Al7Cu2Sc3 (C2/m), Sn_Al defect (6-fold site), 1 in 21 / LDA / density of electronic states g(E) within roughly 0.4 eV on either side of the Fermi level 0.401 states/eV per atom
GaB4P5 (R3m) / GGA-PBEsol / density of electronic states g(E) within roughly 0.4 eV on either side of the Fermi level 0.106 states/eV per atom
C7Ta6W (P-1) / optPBE-vdW / density of electronic states g(E) within roughly 0.4 eV on either side of the Fermi level 0.347 states/eV per atom
Ge10Si5C (P1) / r2SCAN+D3(BJ) / density of electronic states g(E) within roughly 0.4 eV on either side of the Fermi level 0.046 states/eV per atom
ruthenium(III) iodide (P6_3/mcm), neutral O_i defect, 24-atom cell / vdW-DF-cx (remark: doubtful: the cells may differ in a second way, such as a distortion that only some of them made, so their differences needn't come from the stated change) / density of electronic states g(E) within roughly 0.4 eV on either side of the Fermi level 0.710 states/eV per atom
Y2RuFeSi2 (P-4m2), Pb substituting for Si, 1 in 8 / HSEsol / density of electronic states g(E) within roughly 0.4 eV on either side of the Fermi level 0.477 states/eV per atom
CGaTi2 MAX phase (P6_3/mmc), Cl_C defect, 1 in 8 / GGA-PBEsol / density of electronic states g(E) within roughly 0.4 eV on either side of the Fermi level 0.428 states/eV per atom
Ge2Pd3Pt3Si (P3), neutral V_Pt defect, 27-atom cell / HSE / density of electronic states g(E) within roughly 0.4 eV on either side of the Fermi level 0.178 states/eV per atom
NZn3Zr3 (Fd-3m), As_Zn defect (6-fold site), 1 in 12 / HSE12s / density of electronic states g(E) within roughly 0.4 eV on either side of the Fermi level 0.490 states/eV per atom
LaRuSi2 (P21/m) / LDA / density of electronic states g(E) within roughly 0.4 eV on either side of the Fermi level 0.440 states/eV per atom
Co2NbTe3 (P2_1/m), neutral V_Co defect (9-fold site), 24-atom cell / r2SCAN+rVV10 / density of electronic states g(E) within roughly 0.4 eV on either side of the Fermi level 0.511 states/eV per atom / spin polarisation near the Fermi level -38.66 % / net spin magnetization integrated over the cell 8.354 Bohr magnetons / largest local magnetic moment (spin contribution) 1.680 Bohr magnetons
AlC2GeMo4 (P-6m2) / mTASK / density of electronic states g(E) within roughly 0.4 eV on either side of the Fermi level 0.518 states/eV per atom
Co3RuSi8 (Fmmm), Ni_Co defect (site 2 of 2), 1 in 6 / GGA-PBEsol / density of electronic states g(E) within roughly 0.4 eV on either side of the Fermi level 0.393 states/eV per atom
TiTaRu2 (Cmmm), V substituting for Ti (site 2 of 2), 1 in 6 / r2SCAN+D3(BJ) / density of electronic states g(E) within roughly 0.4 eV on either side of the Fermi level 0.803 states/eV per atom
Cu4Si4Zr3 (C2/m) / GGA-PBEsol / density of electronic states g(E) within roughly 0.4 eV on either side of the Fermi level 0.421 states/eV per atom
AlCu2InPt2Ti2 (P-4m2), Hf_Ti defect (14-fold site), 1 in 8 / GGA-PBEsol / density of electronic states g(E) within roughly 0.4 eV on either side of the Fermi level 0.428 states/eV per atom
Au2InZr3 (P4/mmm), neutral V_In defect, 24-atom cell / HSE12s / density of electronic states g(E) within roughly 0.4 eV on either side of the Fermi level 0.859 states/eV per atom
La3LiO12Ti4 (Cm), neutral V_La defect (11-fold site), 40-atom cell / HSE / density of electronic states g(E) within roughly 0.4 eV on either side of the Fermi level 0.166 states/eV per atom
B2GaTa5 (Fmmm), neutral Ga_Ta defect (14-fold site), 32-atom cell / HSE / density of electronic states g(E) within roughly 0.4 eV on either side of the Fermi level 0.275 states/eV per atom
Mg5SrZn2 (Immm), Ag_Mg defect (10-fold site), 1 in 15 / HISS / density of electronic states g(E) within roughly 0.4 eV on either side of the Fermi level 0.408 states/eV per atom
Hf6NO (R-3), neutral V_N defect, 32-atom cell / HSE / density of electronic states g(E) within roughly 0.4 eV on either side of the Fermi level 0.320 states/eV per atom
Ca2Pd3Sb4 (I4/mmm), neutral V_Sb defect (next to 2 Pd), 36-atom cell / GGA-PBEsol / density of electronic states g(E) within roughly 0.4 eV on either side of the Fermi level 0.429 states/eV per atom
InMg7Sn2 (I4/mmm), neutral Mg_Sn defect, 30-atom cell / MS0 / density of electronic states g(E) within roughly 0.4 eV on either side of the Fermi level 0.308 states/eV per atom
rock-salt hafnium carbide (Fm-3m), Ag_Hf defect, 1 in 16 / r²SCAN / density of electronic states g(E) within roughly 0.4 eV on either side of the Fermi level 0.182 states/eV per atom
Fe3GaSi2 (P6/mmm) / HISS / density of electronic states g(E) within roughly 0.4 eV on either side of the Fermi level 0.199 states/eV per atom / spin polarisation near the Fermi level -20.44 % / largest local magnetic moment (spin contribution) 2.465 Bohr magnetons
Ga2ScY2 (P4/mbm) / GGA-PBEsol / density of electronic states g(E) within roughly 0.4 eV on either side of the Fermi level 1.032 states/eV per atom
TiRh2Pd (P4/mmm), neutral Ti vacancy, 32-atom cell / HSE / density of electronic states g(E) within roughly 0.4 eV on either side of the Fermi level 0.664 states/eV per atom
MoNb3TaW3 (R3m), neutral Nb_W defect (next to 1 Mo, 4 Nb, 3 Ta and 6 W), 32-atom cell / HSE / density of electronic states g(E) within roughly 0.4 eV on either side of the Fermi level 0.682 states/eV per atom
B2 iron monosilicide / r2SCAN+rVV10 / density of electronic states g(E) within roughly 0.4 eV on either side of the Fermi level 0.455 states/eV per atom
CoNi7Ge4 (Pm) / r²SCAN / density of electronic states g(E) within roughly 0.4 eV on either side of the Fermi level 0.471 states/eV per atom
V2MoB6 (P6/mmm), Ti substituting for V, 1 in 6 / HSE / density of electronic states g(E) within roughly 0.4 eV on either side of the Fermi level 0.289 states/eV per atom
AuCa2CuP2 (P-6m2) / r2SCAN+SOC (remark: doubtful: the average over energy may be far from the value at the Fermi level itself, and can even change the other way) / density of electronic states g(E) within roughly 0.4 eV on either side of the Fermi level 0.220 states/eV per atom